compound	symmetry	method	result
Cu₂BaGeSe₄	I222, orthorhombic	r²SCAN+rVV10 shifted to the HSE06 gap	refractive index at long wavelengths 2.64; electronic permittivity 6.96; refractive index at 589 nm 2.93; birefringence at long wavelengths 0.144; birefringence at 589 nm 0.223; onset of direct absorption at 1 per μm 1.95 eV
Bi₂MgSrBa	Cmc2₁, orthorhombic	r²SCAN+rVV10 shifted to the HSE06 gap	refractive index at long wavelengths 3.27; electronic permittivity 10.7; refractive index at 589 nm 4.22; birefringence at long wavelengths 0.058; birefringence at 589 nm 0.169; onset of direct absorption at 1 per μm 1.01 eV
BeKRbI₄	P2₁/m, monoclinic	r²SCAN+rVV10 shifted to the HSE06 gap	refractive index at long wavelengths 1.86; electronic permittivity 3.46; refractive index at 589 nm 1.91; birefringence at long wavelengths 0.007; birefringence at 589 nm 0.008; Abbe number 27
HfAg₃Y₃Se₈	R3̄m, rhombohedral	r²SCAN+rVV10 shifted to the HSE06 gap	refractive index at long wavelengths 2.72; electronic permittivity 7.42; refractive index at 589 nm 3.02; birefringence at long wavelengths 0.113; birefringence at 589 nm 0.181; onset of direct absorption at 1 per μm 2.53 eV
MgY₂Te₄	C2/m, monoclinic	r²SCAN+rVV10 shifted to the HSE06 gap	refractive index at long wavelengths 2.83; electronic permittivity 8.02; refractive index at 589 nm 3.32; birefringence at long wavelengths 0.104; birefringence at 589 nm 0.239; onset of direct absorption at 1 per μm 2.50 eV
TlAgFeBr4	I-4	r²SCAN+U+rVV10 shifted to the HSE06 gap	refractive index at long wavelengths 1.92; electronic permittivity 3.70; refractive index at 589 nm 1.98; birefringence at long wavelengths 0.137; birefringence at 589 nm 0.155; Abbe number 22
MoFe₂O₄	C2/m, monoclinic	r²SCAN+U shifted to the HSE06 gap	refractive index at long wavelengths 2.42; electronic permittivity 5.85; refractive index at 589 nm 2.88; birefringence at long wavelengths 0.194; birefringence at 589 nm 0.476; onset of direct absorption at 1 per μm 1.79 eV
AuSrBaSb	F4̄3m, cubic	r²SCAN+rVV10 shifted to the HSE06 gap	refractive index at long wavelengths 4.05; electronic permittivity 16.4; refractive index at 589 nm 3.01; onset of direct absorption at 1 per μm 1.34 eV; computed onset above band gap 0.44 eV; onset of direct absorption at 10 per μm 1.35 eV